compound	space group	system	functional	result
WPdNi4	#216	-	r2SCAN	a 6.560 angstrom
HfPdZn2	#216	(110) surface, 4.4 Å film	r2SCAN	DOS near E_F (about ±0.2 eV) 0.621 states/eV per atom
VMoMnFeAl	#160	-	LDA	DOS near E_F (about ±0.4 eV) 0.684 states/eV per atom
La4BiAsSe2	#10	-	vdW-DF3-opt1	DOS near E_F (about ±0.4 eV) 0.440 states/eV per atom